DFT results

r²SCAN run on Mg3Pt5 (Cmmm) finished: ε′(633 nm) = -5.7, ε_2 at 633 nm = 20
r²SCAN+U run on IrCrO4 (I4_1md) finished: ρλ product along the least favorable axis = 61.0 ×10⁻¹⁶ Ω m²